Calculated properties

Crystal, Symmetry, Case, Functional, Remark, Result
Y3Te2Se, "I4/mmm, tetragonal", -, TASK, -, density of states within about 0.2 eV of the Fermi level 0.442 states/eV per atom
Rh4Co, "C2/m, monoclinic", "(001) face, 5.6 Å slab", r2SCAN meta-GGA, -, density of states within about 0.2 eV of the Fermi level 1.254 states/eV per atom; spin polarisation near the Fermi level -15.62 %; largest spin moment on one atom 2.208 μB
MgRh2Al, "P4/mmm, tetragonal", "(110) face, 4.2 Å slab", DFT (PBEsol), -, density of states within about 0.2 eV of the Fermi level 0.693 states/eV per atom
BaY2S3, "P-3m1, trigonal", "(10-10) face, 6.9 Å slab", DFT (PBEsol), -, density of states within about 0.2 eV of the Fermi level 0.825 states/eV per atom
SrMnSb2, P4/nmm, "(101) surface, 4.1 Å film", DFT-LDA, not the ground state, density of states within about 0.2 eV of the Fermi level 0.648 states/eV per atom; spin polarisation near the Fermi level -36.71 %; largest spin moment on one atom 3.353 μB
Sc2CoSi2, "P4/mbm, tetragonal", "(100) face, 6.1 Å slab", HSE06 hybrid DFT, -, density of states within about 0.2 eV of the Fermi level 0.650 states/eV per atom
TiNb, "P4/mmm, tetragonal", "(110) face, 12.1 Å slab", r2SCAN+SOC, -, density of states within about 0.2 eV of the Fermi level 1.470 states/eV per atom
HfTiN2, "P6_3/mmc, hexagonal", "(11-20) face, 4.6 Å slab", r2SCAN meta-GGA, -, density of states within about 0.2 eV of the Fermi level 0.557 states/eV per atom